Q: What does DFT-HSE06 give for a (110)-oriented surface of Hf4CoAg (No. 123) (slab thickness = 4.5 Å) (remark: doubtful)?
A: The work function is 3.99 eV.

Q: What does r2SCAN+SOC give for a neutral Ti antisite on the Ir site in TiIr4Zn2Ga (No. 123) (cell size N_atoms = 32)?
A: The density of states within about 0.4 eV of the Fermi level is 0.281 states/eV per atom.

Q: What does DFT-HSE06 give for BaPdZnSb2 (No. 67)?
A: The density of states within about 0.4 eV of the Fermi level is 0.224 states/eV per atom.

Task: estimate the DFT-r2SCAN result for a (100)-oriented surface of CoPdSi (No. 129) (slab thickness = 14.0 Å).
Answer: density of states within about 0.2 eV of the Fermi level 0.564 states/eV per atom, spin polarisation near the Fermi level -23.83 % and largest spin moment on one atom 1.455 μB

Task: estimate the DFT-HSE06 result for the (001) surface of BaNi3Ga2 (P-1) (13.9 Å film).
Answer: density of states within about 0.2 eV of the Fermi level 0.453 states/eV per atom

Task: estimate the DFT-r2SCAN result for a neutral Li vacancy in Li2VF6 (P42/mnm) (36-atom cell).
Answer: computed widest gap near the Fermi level 2.784 eV and computed gap between filled and empty levels 0.000 eV

Task: estimate the DFT-HSE06 result for the (010) surface of La2Fe2Al2C (C2/m) (6.3 Å film).
Answer: computed band gap 0.00 eV

Task: estimate the DFT-HSE06 result for a Tl-for-Hg substitution in stannite-type Cu2HgGeTe4 (1 out of 4) (remark: doubtful: it includes the strain energy of another functional's geometry).
Answer: substitution energy 0.56 eV

Q: What does DFT-PBEsol give for K2HfH2F4 (No. 38)?
A: The volume is 12.9 Å³/atom.

Task: estimate the r2SCAN+D3(BJ)+SOC result for a (001)-oriented surface of Mg6Ga5Al (No. 71) (slab thickness = 12.8 Å).
Answer: work function 3.81 eV

Task: estimate the DFT-HSE06 result for a (001)-oriented surface of BiAsS3 (No. 62) (slab thickness = 19.5 Å).
Answer: computed smallest direct gap 1.580 eV

Task: estimate the N12 result for a Cd-for-Ti substitution in Ni3Sn-type Ti3In (1 out of 18).
Answer: density of states within about 0.4 eV of the Fermi level 1.332 states/eV per atom

Task: estimate the BEEF-vdW result for SrCuO2 (No. 63).
Answer: density of states within about 0.4 eV of the Fermi level 0.183 states/eV per atom

Task: estimate the WC result for a (010) film of Hf2CuGe (about 8 Å thick (on the ordered crystal's own axes)).
Answer: density of states within about 0.2 eV of the Fermi level 0.749 states/eV per atom

Task: estimate the DFT-PBEsol result for a (001)-oriented surface of manganese disilicide (MnSi2) (No. 139) (slab thickness = 11.0 Å).
Answer: magnetic moment 0.11 μB/atom

Q: What does DFT-PBEsol give for NiSn2 (No. 62)?
A: The volume is 19.6 Å³/atom.